Computed values

Hf₅IrGa₂ (space group #69), neutral Ir-on-Ga antisite, 32-atom host supercell | r2SCAN | density of states N(E) averaged over approximately E_F ± 0.4 eV: 0.910 states/eV per atom
Ti₄Fe₅Al (space group #123) | SevenNet-l3i5 (machine-learned potential) | lowest ω_opt(Γ) (< 0 if imaginary): 72.86 cm^-1
Ca₂HFCl₂ (space group #115) | HSE06+D3(BJ) | bulk modulus: 57 GPa
gadolinium aluminate perovskite (space group #62), As dopant on an Al site, 1/8 substitution | DD-PBE0 | calculated highest occupied to lowest unoccupied eigenvalue gap: 5.136 eV | cell spin magnetic moment: 56 Bohr magnetons | max. atomic spin moment m_s: 6.930 Bohr magnetons